Computed values

rev-vdW-DF2//r2SCAN+rVV10 gives the reaction OH* + Hthd → thd* + H2O (Hthd = 2,2,6,6-tetramethyl-3,5-heptanedione (enol)) on a-HfO2 with a surface OH coverage of 6.7 per nm² (2.39 nm² supercell) (remark: not checked against measurements; one patch of a glass that a learned potential made) a reaction energy (from the separated reactants to the adsorbed products) of -1.15 eV.
r2SCAN gives Ta-substituted β-Ga2O3 (C2/m, Ta on Ga sites, Ta/(Ta+Ga) = 8.33 at.%, 3.2×10²¹ cm⁻³) (periodically repeated neutral dopants, site with 6 O neighbors, r2SCAN lattice constants of the pristine host, no SOC) (remark: not checked against measurements; dopant states pin the Fermi level, so the carrier count is an estimate) a mean energy of the lowest majority-spin Ta d level in the conduction band (above the valence band edge) of 3.71 eV, a bottom of the lowest majority-spin Ta d level in the conduction band (above the valence band edge) of 3.32 eV, a top of the lowest majority-spin Ta d level in the conduction band (above the valence band edge) of 3.86 eV, a filling of the lowest majority-spin Ta d level in the conduction band of 100 % and a share on Ta of the lowest majority-spin Ta d level in the conduction band of 75 %.
rev-vdW-DF2 predicts that the reaction Ni(iPr-dad)2* → Ni(CH3CH(CH3)NCHCHNC(CH3)CH3)(iPr-dad)* + H* on Ni/Si-terminated NiSi(111) (iPr-dad: 1,4-diisopropyl-1,4-diazabutadiene) (remark: this method missed its lab check) has an activation barrier from the adsorbed reactant of 0.54 eV and an energy of the transition state relative to the gas-phase reactant of -1.32 eV.
rev-vdW-DF2 gives the reaction BC* → B* + C* on Ni-terminated δ-Ni2Si(100) (axes b < a < c) (remark: this method missed its lab check) an activation barrier from the adsorbed reactant of 1.32 eV.
PBEsol (partly with r2SCAN force constants) + T-matrix and Boltzmann transport gives tungsten at an interstitial site in 4H-CSi (direction-averaged, 4H stacking, 1 × 10²⁰ uncharged defects per cm³) (remark: the same calculation in r2SCAN missed its lab check; from a small supercell, whose images affect the defect strongly; the force constants are rough) a reduction of the lattice thermal conductivity at 300 K of 77 % and an added thermal resistivity at 300 K of 8.0 m K/kW.
transition-state theory on ωB97M-V//r2SCAN+rVV10 gives the reaction O-H* + Ru(EtCp)2 → O-Ru(EtCp)* + EtCpH (Ru(EtCp)2 = bis(ethylcyclopentadienyl)ruthenium) at a full inhibitor layer of tris(dimethylamino)(methyl)silane (bound by SiMe(NMe2)3 + H* → SiC5H15N2* + C2H7N; 1.4 per nm²) on amorphous SiO2 with 4.1 OH per nm² (1.45 nm² cell, gas at 10 Pa) (remark: not checked against measurements; one patch of a glass that a learned potential made; the slab has a lower form; with estimated vibrations) a Arrhenius activation energy of the reaction from the adsorbed state (250 °C) of 2.70 eV, a log10 of the rate constant of the reaction from the adsorbed state in s⁻¹ (250 °C) of -15.0, a log10 of the reverse rate constant in s⁻¹ (250 °C) of 2.9, a Arrhenius activation energy of desorption of the gaseous product (250 °C) of 1.50 eV, a log10 of the rate constant of desorption of the gaseous product in s⁻¹ (250 °C) of 3.3 and a log10 of the forward rate per site in s⁻¹, ignoring the reverse reaction (250 °C) of -20.4.
harmonic transition-state theory on rev-vdW-DF2 predicts that HN(CH3)2* dissociation to N(CH3)2* + H* at the (111) surface of molybdenum (remark: this method missed its lab check on barriers) has a log10 of the forward rate constant in s⁻¹ (200 °C) of 7.1, a log10 of the forward rate constant in s⁻¹ (300 °C) of 8.1, a log10 of the forward rate constant in s⁻¹ (400 °C) of 8.9, a log10 of the backward rate constant in s⁻¹ (300 °C, per site at unit coverages) of 1.6 and a log10 of the reaction probability per collision from the gas (300 °C) of 0.0.
transition-state theory on rev-vdW-DF2//r2SCAN+rVV10 gives tricarbonyl(trimethylenemethane)ruthenium adsorbed on a full inhibitor layer of butylphosphonic acid (bound by BuPO3H2 + OH* → PC4H10O3* + H2O; 5.6 per nm²), less one molecule per cell, on model native oxide of Cu: Cu2O(100), bridging OH coverage 5.6 per nm² (cell footprint 1.43 nm², gas pressure set to 10 Pa) (remark: not checked against measurements; the reference layer relaxed to a lower form; with estimated vibrations) a log10 of the equilibrium fractional coverage by the intact molecule, ignoring reactions (250 °C) of -9.3.
r2SCAN+rVV10 with HSE06 band edges predicts that a phosphorus substitutional on boron in hexagonal BN (remark: such peaks were too low in GaN) has an emission peak if radiative (electron capture at charge +1) of 2.79 eV.
r2SCAN predicts that a free-standing [111] NW (diameter 0.95 nm) of Al (Fm-3m) (longitudinal transport at 300 K, 31 atoms per period) (remark: not checked against measurements) has a ballistic conductance of 6.86 G₀, a ballistic conductance per cross-sectional area of 0.746 ×10¹⁵ S/m², a ratio to the bulk's ballistic conductance per area of 0.531 and a ratio to the bulk's conductivity (at the same constant relaxation time) of 0.312.
DD-r2SCAN + one-dimensional multiphonon theory with HSE06 coupling predicts that an indium vacancy neighboring an oxygen vacancy in GaInO4Zn (P2/m) (cation-ordered, In site with 6 O neighbours (mean 2.19 Å) and O site with 3 In + 1 Zn neighbours (mean 2.12 Å), moment 1 μB in charge state +2 and 2 μB in charge state +1, metastable configuration at charge +2) (remark: may be a broken-symmetry spin state; one charge is never the lowest (negative U); from an extrapolated curve; such values missed their lab check badly, and real capture can be far faster) has a direct multiphonon capture cross-section at 300 K (hole capture at charge +1) of 7.7e-19 cm².
PBE0-D3(BJ)/SMD//B3LYP-D4 predicts that Zr-O bond breaking by HF(aq) in ZrO2 modeled as a Zr(OH)3-OZr(OH)3 cluster (3 additional explicit water molecules, 1 M etchant, pathway in which the metal first binds the incoming group) (remark: this method missed its lab check; the change with temperature is unreliable; the metal has fewer neighbors than in many solids, so may react far more easily than its film; the metal may hold too few waters; ωB97M-V's barriers on metals are below measured ones; forms with a further bridge, which can be much lower, were left out) has a log10 of the Eyring rate per bond in s⁻¹ (80 °C, 1 mol/L of etchant) of 6.0.